DFT results

Q: What does RPA+ on r²SCAN's orbitals give for a neutral iodine vacancy in rock-salt KI (q=0, unpaired electrons: 1) (remark: this method missed its lab check)?
A: The formation energy (against half a free I2 molecule) is 4.18 eV.

Q: What does r²SCAN+U give for a (102̄)-oriented surface of angelellite (Fe₄O₃(AsO₄)₂) (outermost layer O, subsurface O and O, from the bulk band edges)?
A: The electron affinity is 5.0 eV.

Task: estimate the HSE06 result for the (101̄0) trigonal Sr₃Al₃NbSi₂O₁₄ surface (P321, No. 150) (outermost layer O, subsurface Sr, from the bulk band edges).
Answer: ionization energy 7.9 eV

Q: What does r2SCAN give for a randomly mixed alloy of Ru₀.₇₅Ge₀.₂₅O₂ (P4₂/mnm, No. 136)?
A: The mixing energy is 19.5 meV/atom, the interaction parameter is 0.311 eV per shared site, the density is 6.79 g/cm³ and the volume above Vegard's law is 0.8 %.

Task: estimate the r²SCAN+rVV10 result for hexagonal W₂SeS₃ (P6̄m2, No. 187).
Answer: theoretical least direct gap 1.14 eV and theoretical band gap with spin-orbit coupling 0.89 eV

Q: What does r2SCAN give for the (0001) hexagonal Sc₅Ga₃ surface (P6₃/mcm, No. 193) (outermost layer a half-occupied layer of Sc, subsurface Sc₃Ga₃)?
A: The surface energy is 1.3 J/m2.

Task: estimate the r2SCAN result for the (112) tetragonal Ca₂Pd₃GaSi₄ surface (P4̄m2, No. 115) (outermost layer PdSi, subsurface Ca₂PdGaSi₂).
Answer: tensile surface stress averaged over directions 1.8 N/m

Q: What does r2SCAN give for the complex formed by tantalum on the tin site and an oxygen vacancy in rutile SnO₂ (P4₂/mnm, No. 136)?
A: The metastable transition level above valence band (+3/+2) is 1.26 eV and the metastable transition level above valence band (+2/+1) is 1.37 eV.

Task: estimate the r²SCAN with HSE06 band edges result for F on O's site in CaGeO3 (P-1) (site 2i at 0.36 0.88 0.62).
Answer: emission width at 300 K (hole capture at charge -1) 0.77 eV

Q: What does r²SCAN+rVV10 with HSE06 band edges give for nitrogen on the tellurium site in stannite-type Cu₂CdGeTe₄ (in the growth environment that most promotes this defect)?
A: The formation energy with Fermi level at valence band top (charge 0) is 3.11 eV and the formation energy with Fermi level at valence band top (charge -1) is 3.15 eV.

Q: What does r2SCAN give for the (100) surface of ErVO4 (I41/amd) (ending in O over ErVO2)?
A: The outer atoms move out from slab middle (O) is -0.06 Å.

Q: What does r2SCAN give for the (110) surface of CrB-type SrGe (Cmcm) (ending in Sr over Ge)?
A: The surface energy is 0.9 J/m2.

Task: estimate the r²SCAN+rVV10 result for the (101̄) monoclinic Tl₂HfSe₃ surface (P2₁/m, No. 11) (outermost layer Tl, subsurface Se).
Answer: surface energy 0.3 J/m2

Task: estimate the r²SCAN+rVV10 with HSE06 band edges result for an antimony vacancy in cubic Ga₃AlSb₄ (P4̄3m, No. 215) (in the growth environment that most promotes this defect) (remark: further charges may be stable).
Answer: formation energy with Fermi level at valence band top (charge +3) 3.42 eV, formation energy with Fermi level at valence band top (charge +2) 3.27 eV, formation energy with Fermi level at valence band top (charge +1) 2.86 eV, formation energy with Fermi level at valence band top (charge 0) 3.21 eV, formation energy with Fermi level at valence band top (charge -1) 3.39 eV and formation energy with Fermi level at valence band top (charge -2) 4.08 eV

Q: What does r2SCAN give for the (001) surface of Pd5Ge (C2/m) (ending in Pd over Pd and Pd and, on the other side, ending in Pd over Pd and Ge)?
A: The mean surface energy is 1.50 J/m² and the mean tensile surface stress averaged over directions is 1.0 N/m.

Q: What does HSE06 give for triclinic GeAsP (P1, No. 1)?
A: The theoretical layer band gap is 2.02 eV.

Q: What does HSE06 give for lanthanum on the barium site in trigonal BaCu₂GeS₄ (P3₁21, No. 152)?
A: The transition level above valence band (+1/-1) is 2.08 eV and the transition level below conduction band (+1/-1) is 0.31 eV.

Q: What does r²SCAN+rVV10 give for a randomly mixed alloy of Hg₀.₈₆₇Ti₀.₁₃₃Se (F4̄3m, No. 216)?
A: The energy of formation is -0.3 eV/atom.

Task: estimate the HSE06 result for trigonal Li₂OsBr₆ (P3̄1m, No. 162).
Answer: theoretical layer band gap 1.47 eV

Task: estimate the HSE06 result for the (10-1) surface of TiS3 (P21/m) (ending in S over 2 S, from the bulk band edges).
Answer: ionization energy 5.7 eV

Task: estimate the HSE06 result for carbon on the nitrogen site in alpha-Si₃N₄ (P31c, No. 159) (2a (0, 0, 0.29)).
Answer: emission width at 300 K (electron capture at charge 0) 0.72 eV

Task: estimate the HSE06 result for the (101̄1) trigonal Ba₃NiNb₂O₉ surface (P3̄m1, No. 164) (outermost layer a half-occupied layer of NiO₂, subsurface BaO, from the bulk band edges).
Answer: ionization energy 6.3 eV

Q: What does r²SCAN with HSE06 band edges give for germanium on the arsenic site in wurtzite AlAs (in the growth environment that most promotes this defect)?
A: The formation energy with Fermi level in mid gap is 0.32 eV.

Task: estimate the r2SCAN result for the (100) tetragonal BaPd₂As₂ surface (P4/mmm, No. 123) (outermost layer BaPd, subsurface PdAs₂ and, on the other side, outermost layer PdAs₂, subsurface BaPd).
Answer: mean surface energy 1.13 J/m² and mean tensile surface stress averaged over directions 0.4 N/m

Q: What does r2SCAN give for the (001) tetragonal TiCuSi₂ surface (P4/nmm, No. 129) (outermost layer Si, subsurface Ti)?
A: The work function is 4.2 eV.

Task: estimate the HSE06 result for C migration by the vacancy mechanism in In2O3 (Ia-3) (bixbyite, on O's site, paired with a vacancy of O, charge 0) (remark: r2SCAN's barrier changed by -0.36 eV from the smaller supercell to the larger, so it may not be converged in the cell's size).
Answer: migration barrier (at least along [1 1 1]) 1.97 eV and top of the highest hop in which the guest moves 1.97 eV

Q: What does r²SCAN+rVV10 give for Ba2PdSi (R3m)?
A: The exfoliation energy is 32.3 meV/Å², the exfoliation energy is 136 meV/atom, the layer work function is 2.64 eV, the layer thickness between outermost nuclei is 4.02 Å and the layer strain when freed is 1.9 %.

Q: What does r²SCAN with HSE06 band edges give for the sulfur self-interstitial in monoclinic Sc₂S₃ (C2/m, No. 12) (in the growth environment that most promotes this defect)?
A: The formation energy with Fermi level at valence band top (charge +2) is 0.85 eV, the formation energy with Fermi level at valence band top (charge +1) is 1.01 eV and the formation energy with Fermi level at valence band top (charge 0) is 1.30 eV.

Task: estimate the HSE06 result for chlorine on the tellurium site in sphalerite ZnTe (remark: the host may rearrange around Cl_Te(-1)).
Answer: metastable transition level above valence band (0/-1) 1.27 eV and metastable transition level below conduction band (0/-1) 0.96 eV

Q: What does r2SCAN give for Cl on S's site next to a vacancy of S in 2H-WS2 (P63/mmc)?
A: The transition level above valence band (+1/0) is 0.33 eV and the transition level above valence band (0/-1) is 0.97 eV.

Q: What does r²SCAN with HSE06 band edges give for the lithium self-interstitial in rhombohedral Li₇NbO₆ (R3, No. 146) (in the growth environment that most promotes this defect) (remark: further charges may be stable; The perfect crystal gains by a distortion that a defect or a carrier set off in another calculation, so it is probably unstable at 0 K, and these numbers are for the undistorted form)?
A: The formation energy with Fermi level at valence band top (charge +1) is -4.06 eV and the formation energy with Fermi level at valence band top (charge 0) is -0.03 eV.

Task: estimate the r²SCAN with HSE06 band edges result for an aluminum vacancy in triclinic Al₁₇O₂₁N₃ (P1, No. 1) (1a (0.0, 1.0, 0.51)) (remark: further charges may be stable).
Answer: zero phonon line (electron capture at charge -2) 3.20 eV, relaxation energy (electron capture at charge -2) 1.31 eV, mean phonon energy (electron capture at charge -2) 78 meV, lower bound on the Huang Rhys factor (electron capture at charge -2) 16.8, classical barrier to nonradiative capture (electron capture at charge -2) 0.69 eV and emission peak if radiative (electron capture at charge -2) 1.89 eV